Calculated properties

At the r2SCAN+rVV10 level, the reaction O-H* + Ru(PhEt)(Et-chd) → O-Ru(PhEt)(Et-chd·H)* (Ru(PhEt)(Et-chd) = (1-ethyl-1,4-cyclohexadiene)(ethylbenzene)ruthenium) at a full inhibitor layer of (dimethylamino)trimethylsilane (bound by SiMe3(NMe2) + H* → SiC3H9* + C2H7N; 2.8 per nm²) on OH-terminated amorphous SiO<sub>2</sub> (4.1 OH nm⁻²) (surface cell area 1.45 nm²) (remark: a spectator ligand has slipped on or left its metal; an unconfirmed saddle; one patch of a glass that a learned potential made; the slab has a lower form) shows a reacting H-C distance at the transition state of 1.42 Å, a reacting Ru-O distance at the transition state of 2.34 Å, a reacting O-H distance at the transition state of 1.28 Å and a reacting Ru-C distance at the transition state of 2.24 Å.